First-principles data

the reaction Ru(PhEt)(chd)* → Ru(chd)* + PhEt* on Ru(10-15) precovered with 1.2 PhEt per nm², 1.69 nm² cell, PhEt: ethylbenzene, chd: 1,3-cyclohexadiene by rev-vdW-DF2 (remark: the saddle has no imaginary mode on a rigid slab) => length of the breaking Ru-C bond in the transition state 3.30 Å, net adsorbate charge at the transition state from Bader analysis -0.79 e, zero-point vibrational energy correction to the forward reaction barrier -0.01 eV